At the PET-OMat-S (machine-learned potential) level, InVNAs (R3m) (remark: without LO-TO splitting) shows a highest-frequency Γ mode without LO–TO splitting of 550 cm-1. At the DFT (PBEsol) level, Pd₂CaSi₂ (I4/mmm) (remark: without LO-TO splitting) shows a highest-frequency Γ mode without LO–TO splitting of 398 cm-1. At the PET-OMAD-S (machine-learned potential) level, Ir3Pt (P-6m2) (remark: without LO-TO splitting) shows a highest-frequency Γ mode without LO–TO splitting of 204 cm-1. At the DFT (r2SCAN) level, Mo3Ag (Pm-3n) (remark: without LO-TO splitting) shows a highest-frequency Γ mode without LO–TO splitting of 229 cm-1.